{"compound": "pair of neutral Ge atoms in vacuum", "system": "lowest-energy electronic state found", "method": "scalar-relativistic r²SCAN", "highest occupied orbital energy (2 Å apart) [eV]": -5.32}